Computed values

- trigonal CuN2Zr (space group P3m1, #156): DFT (PBEsol) density of states within about 0.2 eV of the Fermi level 0.930 states/eV per atom, mean Fermi velocity 2.481 10⁵ m/s, shear modulus (Hill average) 70.86 GPa, Young's modulus (Hill average) 190.1 GPa, elastic constant C11 334.6 GPa, elastic constant C12 161.2 GPa
- tetragonal BrCa2MnO3 (space group P4/nmm, #129): rVV10 (remark: not the ground state) lowest optical phonon at the zone centre (negative if imaginary) 23.98 cm⁻¹